We ran PBEsol on Zn3HgW2O8 (zinc mercury tungsten oxide) in P1, triclinic (remark: without LO-TO splitting) and found that its highest zone-center phonon frequency is 893 cm-1.
We ran HSE06 on L12 FeCu3 (remark: not the ground state) and found that its formation energy is 0.24 eV/atom.
When AgAl3 in P2/c is calculated with HSE06 (remark: doubtful: it includes the strain energy of another functional's geometry), the formation energy is 0.02 eV/atom.
We ran PBEsol on In2CuO4 in I4/mmm (remark: without LO-TO splitting) and found that its highest zone-center phonon frequency is 749 cm-1.
When BeCu2BrCl3 in Cm (-2.4% biaxial strain in the (010) plane) is calculated with PET-OMat-S (machine-learned potential) (remark: without LO-TO splitting), the highest zone-center phonon frequency is 535 cm-1.
When BeZnCd2Se4 in P-42m is calculated with LDA (remark: doubtful: it includes the strain energy of another functional's geometry), the formation energy is -0.59 eV/atom.
We ran PBEsol on CsI2 (cesium iodide) in C2/m, monoclinic and found that its computed band gap is 1.68 eV.
We ran MACE-MPA-0 (machine-learned potential) on MgPb3SeSTe2 in Pm and found that its lowest optical phonon at the zone centre (negative if imaginary) is 21.91 cm⁻¹.
We ran Stillinger-Weber (force field) on Cd3Hg2SSe4 in R3m and found that its volume is 27.3 Å³/atom.
We ran HSE06 on Ti4CN2 in I-4m2, tetragonal and found that its volume is 10.8 Å³/atom.
We ran OFR2 on Mg3NbSbO8 in R3m, rhombohedral (remark: doubtful) and found that its hole mass (harmonic mean over directions) is 1.286 m_e.
We ran PET-OMat-S (machine-learned potential) on ordered Mg0.5Zn0.5Se in R3m, rhombohedral (+3% isotropic strain within the (0001) plane) and found that its volume is 26.3 Å³/atom.